Simulation summary

1. gray As: r2SCAN+D3(BJ) B_0 44 GPa [measured: bulk modulus = 63.1 GPa (298 K)]
2. CdHg3Te4 (P-43m): Stillinger-Weber (force field) B_0 42 GPa
3. tetragonal CuNiZn₂Al₈ (P422): PET-OMat-S (machine-learned potential) B_0 89 GPa
4. orthorhombic LiAg₃Pd₂H₄ (Amm2): PET-MAD-S 1.6 (machine-learned potential) B_0 73 GPa
5. monoclinic Ge₄STeSe₂ (Pm): rVV10 B_0 27 GPa
6. monoclinic NbWSi₄ (C2/m): PET-MAD-S 1.6 (machine-learned potential) B_0 175 GPa
7. orthorhombic ZnCd₃SSeTe₂ (Pmm2): MACE-MPA-0 (machine-learned potential) B_0 43 GPa
8. trigonal Nb₆C₂N (P312): PET-MAD-S 1.6 (machine-learned potential) B_0 213 GPa
9. monoclinic RuCo₄ (C2/m): PET-OMat-S (machine-learned potential) B_0 161 GPa
10. trigonal ZnHg₃S₂Te₂ (P3m1): SevenNet-0 (machine-learned potential) B_0 40 GPa
11. Sr2Ir3O8 (R-3m): SevenNet-0 (machine-learned potential) B_0 110 GPa
12. monoclinic YSc₄N₅ (C2/m): PBEsol B_0 200 GPa
13. orthorhombic Mg₄S₃Te (Amm2): MACE-MPA-0 (machine-learned potential) B_0 48 GPa
14. orthorhombic TaNbN₂ (Imm2): PET-OMat-S (machine-learned potential) B_0 333 GPa
15. tetragonal WGeSi (I4mm): PBE B_0 196 GPa
16. monoclinic AuCu₂AsSe₃S (Cm): PET-OMat-S (machine-learned potential) B_0 60 GPa
17. orthorhombic MoW₂Al (Imm2): EAM (force field) B_0 236 GPa
18. Cs2HI (P4/mbm): PET-MAD-S 1.6+D3(BJ) (machine-learned potential) B_0 11 GPa
19. rhombohedral In₅P₃AsSb (R3m): PBE B_0 51 GPa
20. monoclinic Mg₂TiSiO₆ (Cm): MACE-MPA-0 (machine-learned potential) B_0 152 GPa
21. monoclinic Au₄O₃S₃ (C2): MACE-MPA-0 (machine-learned potential) B_0 45 GPa
22. cubic K₄ICl₃ (Pm3̄m): PBEsol B_0 16 GPa
23. monoclinic Cd₂P₂O₇ (C2/m): MACE-MPA-0+D3(BJ) (machine-learned potential) B_0 105 GPa